Calculated properties

amorphous SiO2 with 4.1 OH/nm², reaction O-H* + Zr(NMe2)4 → O-Zr(NMe2)3* + HNMe2 (Zr(NMe2)4 = tetrakis(dimethylamido)zirconium) at a full inhibitor layer of bis(dimethylamino)dimethylsilane (bound by SiMe2(NMe2)2 + H* → SiC4H12N* + C2H7N; 2.1 per nm²), less one molecule per cell,, A = 1.45 nm², P = 10 Pa | transition-state theory on optB88-vdW//r2SCAN+rVV10 (remark: not checked against measurements; an upper limit; one patch of a glass that a learned potential made; the reference layer relaxed to a lower form; the slab has a lower form; with estimated vibrations) | activation energy from the local Arrhenius slope for gaseous product desorption at 250 °C 0.62 eV | log10 k in s⁻¹ for the product desorption step at 250 °C 11.4 | log10 of the reaction probability per surface collision at 250 °C 0.0
amorphous HfO2 with 6.7 OH/nm², reaction O-H* + Ru(EtCp)2 → O-Ru(EtCp)* + EtCpH (Ru(EtCp)2 = bis(ethylcyclopentadienyl)ruthenium) at a full inhibitor layer of aniline (bound by aniline + OH* → C6H6N* + H2O; 4.2 per nm²), less one molecule per cell,, A = 1.19 nm², P = 10 Pa | transition-state theory on ωB97M-V//r2SCAN+rVV10 (remark: not checked against measurements; one patch of a glass that a learned potential made; with estimated vibrations) | activation energy from the local Arrhenius slope for gaseous product desorption at 250 °C 0.76 eV | log10 k in s⁻¹ for the product desorption step at 250 °C 11.3
amorphous Al2O3 with 7.2 OH/nm², reaction [C2H3O2]* + Mo(MeCp)(CO)2(NO) → [C2H3O2]Mo(MeCp)(CO)(NO)* + CO (Mo(MeCp)(CO)2(NO) = dicarbonyl(methylcyclopentadienyl)(nitrosyl)molybdenum) at a full inhibitor layer of acetic acid (bound by AcOH + OH* → C2H3O2* + H2O; 5.4 per nm²), less one molecule per cell,, A = 1.11 nm², P = 10 Pa | transition-state theory on HSE06-D3(BJ)//r2SCAN+rVV10 (remark: not checked against measurements; one patch of a glass that a learned potential made; the reference layer relaxed to a lower form; the slab has a lower form; with estimated vibrations) | activation energy from the local Arrhenius slope for gaseous product desorption at 250 °C 0.13 eV | log10 k in s⁻¹ for the product desorption step at 250 °C 12.6
amorphous Si3N4 surface with 4.3 NH2 nm⁻² and 4.3 NH nm⁻², reaction Ru(tmm)(CO)3 → Ru(tmm)(CO)2* + CO (Ru(tmm)(CO)3 = tricarbonyl(trimethylenemethane)ruthenium) at a full inhibitor layer of HCOOH (bound by HCOOH + NH2* → CHO2* + NH3; 4.3 per nm²), A = 1.16 nm², P = 10 Pa | transition-state theory on ωB97M-V//r2SCAN+rVV10 (remark: not checked against measurements; its edge-sharing tetrahedra may be unusually reactive; one patch of a glass that a learned potential made; the slab has a lower form; with estimated vibrations) | activation energy from the local Arrhenius slope for gaseous product desorption at 250 °C 0.24 eV | log10 k in s⁻¹ for the product desorption step at 250 °C 12.0